DFT results

YPd2Si2, (100) film, about 8 Å thick, with Au for the outermost Pd
functional: r2SCAN
work function: 4.44 eV

SnNbSe4 (space group C2/m), freestanding sheet, 1 layer
functional: r2SCAN+D3(BJ)
remark: doubtful
work function: 5.48 eV

InPd2Pu2 (space group P4/mbm), (100) slab, 3.7 Å film
functional: HSE06
remark: not the ground state
work function: 2.88 eV

YRhPO (space group P4/nmm), (100) surface, 7.8 Å film
functional: PBEsol
work function: 4.12 eV